{"formula": "Sn₂O₃ (ditin trioxide)", "sg": "P2₁/c", "xc": "HSE06 hybrid DFT", "calculated band gap [eV]": 2.05}
{"formula": "BiTeF", "sg": "P6₃mc", "case": "under biaxial strain of +2% in the (0001) plane, other dimensions fixed", "xc": "HSE06 hybrid DFT", "calculated band gap [eV]": 1.83}
{"formula": "chalcopyrite silver gallium ditelluride", "xc": "HSE06 hybrid DFT", "calculated band gap [eV]": 1.18, "measured": "band gap 1.32 eV (chalcopyrite, 298 K, direct)"}
{"formula": "NiFe₂Mn", "sg": "P4/mmm", "case": "under 2.5 GPa pressure", "xc": "DFT (PBEsol)", "remark": "doubtful", "calculated band gap [eV]": 0.00}
{"formula": "BiY₆O₁₂", "sg": "R3̄", "case": "-2.4% [0001] uniaxial strain", "xc": "HSE06 hybrid DFT", "calculated band gap [eV]": 0.00}
{"formula": "SrPdH6", "sg": "R-3m", "case": "-1.5% uniaxial strain along [0001]", "xc": "TPSS", "calculated band gap [eV]": 2.15}
{"formula": "AlRbGeBr₆", "sg": "P312", "xc": "HSE06 hybrid DFT", "calculated band gap [eV]": 4.03}
{"formula": "Co₂LaGeSi", "sg": "I4mm", "xc": "HSE06 hybrid DFT", "calculated band gap [eV]": 0.00}
{"formula": "Sc2Al3", "sg": "P4/m", "xc": "HISS+SOC", "calculated band gap [eV]": 0.00}
{"formula": "CuAu₄Si", "sg": "Cmmm", "case": "cell parameters taken from Au₄CuGa", "xc": "rev-vdW-DF2", "calculated band gap [eV]": 0.00}
{"formula": "Mg2Pb2SnS5", "sg": "R3m", "case": "at 3 GPa", "xc": "SOGGA", "calculated band gap [eV]": 0.00}
{"formula": "4H-germanium", "case": "biaxially strained by +1.2% in the (112̄0) plane", "xc": "SCAN", "calculated band gap [eV]": 0.00}